With LAK ΔSCF on r2SCAN geometries, we obtain for a Ti atom (bonded to 1 O at 1.96 Å and 5 N at 2.07 to 2.16 Å; 2.0 Å from the defect's centre; in the electrode's outer plane) at an O vacancy (2.0 Å into the monoclinic HfO2(010) from the electrode's outer plane) in a stack of monoclinic HfO2(010) sandwiched between TiN(001) electrodes with an excess of 3.7 O atoms/nm² (remark: atoms' shifts narrowly missed their lab check; one small model of the interface; includes a wider rearrangement of the stack; atoms move off their sites; the defect has rebonded away from its first site) a ΔBE (Ti 2p, same atom, with defect minus without) of -0.21 eV.